DFT results

Within r2SCAN+rVV10, P63/mcm Zr5Si3(10-10) on Fm-3m CoSi2(111) is found to have a work of separation of 3.78 J/m², a shortest distance across of 2.55 Å and a contact potential of -1.60 eV.
Pnnm InS(010) on I-4 BPO4(100) was studied in r2SCAN+rVV10, where its work of separation equals 0.310 J/m², its shortest distance across equals 2.04 Å and its interface dipole equals 0.253 eV.